Simulation summary

the 45.0°[110] (-2 2 7)/(-5 5 3) ATGB in fcc Cu was studied in LAK + Landauer transport (remark: the same calculation in r2SCAN missed its lab check; a lower structure may exist; may depend on the cell's size), where its specific resistance equals 0.176 fΩ m², its mean reflection coefficient for electrons equals 16.5 % and its conductance per area from the Landauer formula equals 0.9410 ×10¹⁵ S/m².

Within r2SCAN+rVV10//rev-vdW-DF2, Co3Si (P6_3/mmc, hexagonal) is found to have a heat of formation at 298 K from harmonic phonons of -0.174 eV per atom.

Within transition-state theory on optB88-vdW//r2SCAN+rVV10 (no better than guessing on published processes), the initial uptake of tricarbonyl(trimethylenemethane)ruthenium after the inhibitor butanal (100 Pa; a layer with a one-molecule gap in each cell wherever it stays) on clean Ru(0001) vs. amorphous Al2O3 with 7.2 OH/nm² (precursor at 10 Pa) (remark: r2SCAN+rVV10 missed its lab check on sticking probabilities; first steps on ideal surfaces, not a film's selectivity; one patch of a glass that a learned potential made; the limits are for a further step that takes 1 s or no time; the slab has a lower form; this approach missed its lab check on selectivity; uptake on Al2O3 is rough; uptake on Ru(0001) is rough) is found to have a lower limit of log_10[R_uptake(Ru(0001))/R_uptake(Al2O3)] at 150 °C of 2.5, a lower limit of log_10[R_uptake(Ru(0001))/R_uptake(Al2O3)] at 250 °C of 2.3, a lower limit of log_10[R_uptake(Ru(0001))/R_uptake(Al2O3)] at 350 °C of 2.3, an upper bound for the uptake rate on Ru(0001) relative to that on Al2O3, as log10, at 150 °C of 5.9, an upper bound for the uptake rate on Ru(0001) relative to that on Al2O3, as log10, at 250 °C of 5.1 and an upper bound for the uptake rate on Ru(0001) relative to that on Al2O3, as log10, at 350 °C of 5.5.

gaseous SiF2BrI⁻ (doublet, anion of: bromodifluoroiodosilane) was studied in ωB97X-D3(BJ), where its θ_F-Si-I equals 97 degrees.

polar orthorhombic (Pca21) HfO2 with Yb on 6.25% of the cation sites and compensating vacancies on 1.56% of the O sites (stress-free, one quasi-random Hf30Yb2O63 cell) was studied in PBEsol (remark: not checked against measurements), where its average high-frequency dielectric constant ε_∞ equals 5.07.

Within B3LYP-D4/C-PCM with 12 explicit outer waters, aqueous-phase [Y(C2H5O7P2)(OH)(H2O)6]− (dodecahedral, singlet, ligand bound by 1 phosphoryl O, protonated at alcohol O and phosphoryl O; ligand, in any protonation state: 1-hydroxyethane-1,1-diphosphonate) is found to have a mean yttrium–phosphoryl oxygen bond length of 2.221 Å, an average Y–OH bond length of 2.270 Å, an average Y–O distance to the coordinated water molecules of 2.462 Å, a number of solute–H···OH₂ hydrogen bonds to the outer waters of 6 and a number of HOH···solute hydrogen bonds from the outer waters of 12.

Within DD-PBE0 on HSE06 geometries, B on Si's site next to a vacancy of Si in diamond cubic Si (Fd-3m) (charge 0, spin 1/2, about Cs symmetry, nucleus: Si with 4 Si at 2.35 to 2.36 Å, 3.81 Å from the atom with the most spin, mean of 2 alike) is found to have an integrated spin magnetization in the atom's Voronoi volume of 0.035 electrons.

The etch step *AlF + *F → AlF2(g) (the Al is an adatom, and takes F from the terrace) on RuAl(110) with a terrace F coverage of 9.0 nm⁻² (1.00 nm² cell) was studied in rev-vdW-DF2//r2SCAN+rVV10 (remark: not checked against measurements; its electronic state is in doubt; r2SCAN+rVV10's magnetism here may be an artefact), where its surface reaction energy before product desorption equals -0.25 eV.